Computed values

- Ba₁₆AcSn₁₅O₄₇F (P1): B3LYP density ρ 6.91 g cm⁻³, formation energy with respect to competing phases 30 meV atom⁻¹
- Lu8O11 (Cc): r²SCAN density ρ 9.39 g cm⁻³, formation energy with respect to competing phases 29 meV atom⁻¹, atomisation energy per atom 7.16 eV/atom
- CsRbBa₃RhTa₃O₁₃ (Cmcm): r2SCAN+rVV10 density ρ 7.69 g cm⁻³, formation energy with respect to competing phases 5 meV atom⁻¹, atomisation energy per atom 6.39 eV/atom
- Pd2MnSn (Fm-3m): r²SCAN density ρ 9.84 g cm⁻³, formation energy with respect to competing phases -5 meV atom⁻¹, atomisation energy per atom 4.20 eV/atom, D(E_F) 0.38 per eV per atom
- HfNb₃O₆ (R3̄): r²SCAN density ρ 6.58 g cm⁻³, formation energy with respect to competing phases -16 meV atom⁻¹, atomisation energy per atom 7.16 eV/atom
- YBeSiO4(OH) (P21/c): r²SCAN density ρ 3.87 g cm⁻³, formation energy with respect to competing phases -31 meV atom⁻¹, atomisation energy per atom 6.25 eV/atom; vs measured: density = 3.88 g/cm³ (hingganite)
- ZnCN2 (I-42d): r2SCAN+rVV10 density ρ 3.42 g cm⁻³, formation energy with respect to competing phases -122 meV atom⁻¹, atomisation energy per atom 4.90 eV/atom
- Ca₂BiCl (I4₁/amd): r²SCAN density ρ 4.39 g cm⁻³, formation energy with respect to competing phases 87 meV atom⁻¹, atomisation energy per atom 3.58 eV/atom
- Zr₃Fe₅Co₃Al (R3m): r²SCAN density ρ 7.47 g cm⁻³, formation energy with respect to competing phases 84 meV atom⁻¹, atomisation energy per atom 5.07 eV/atom, D(E_F) 0.68 per eV per atom
- CsBaBiTeO6 (F-43m): r²SCAN density ρ 7.39 g cm⁻³, formation energy with respect to competing phases 58 meV atom⁻¹, atomisation energy per atom 4.17 eV/atom
- NaLi4CuSb2 (R3m): r²SCAN density ρ 4.23 g cm⁻³, formation energy with respect to competing phases 48 meV atom⁻¹, atomisation energy per atom 2.60 eV/atom
- SrPbSe2 (I41/amd): r2SCAN+rVV10 density ρ 6.32 g cm⁻³, atomisation energy per atom 4.14 eV/atom